{"formula": "Mg₂O₄Si", "sg": "#139", "case": "(110) surface", "xc": "r2SCAN meta-GGA", "remark": "perhaps lowered by a distortion", "γ_surf [J m-2]": 0.4}
{"formula": "Cu₇O₆", "sg": "#10", "xc": "r2SCAN meta-GGA", "ΔH_f [eV atom⁻¹]": -0.7}
{"formula": "ZrRuO4", "sg": "P21/c", "xc": "r2SCAN meta-GGA", "ΔH_f [eV atom⁻¹]": -2.4}
{"formula": "BeMoN₂", "sg": "#160", "xc": "derived from r2SCAN and from AFQMC on cohesion (with the RPA's size correction)", "cohesive energy density (CED) by auxiliary-field QMC [eV/Å³]": 0.666}